Calculated properties

a mean-field microkinetic model on RPBE//rev-vdW-DF2 (worse than guessing on published processes) gives thermal ALD of NiSi from sequential Ni(CO)4, SiH4 and H2 pulses, in that order, on mixed Ni/Si-terminated NiSi(010) (b < a < c axis setting) (doses: 10 Pa for 2 s then 100 Pa for 10 s then 100 Pa for 10 s, with 5 s purges) (remark: this model missed its lab check; growth from the precursor alone may be false; the model has no sink for the precursor's carbon, so any that stays limits growth; saturation is unsure, as dense layers rebuild the surface; unlimited, CVD-like growth from an endless supply of gas, off the film's composition) a net Ni loading per cycle at T = 300 °C of 0.16 atoms/nm², a net Si loading per cycle at T = 300 °C of 0.33 atoms/nm², a net Ni loading per cycle at T = 400 °C of 0.22 atoms/nm² and a net Si loading per cycle at T = 400 °C of 0.44 atoms/nm².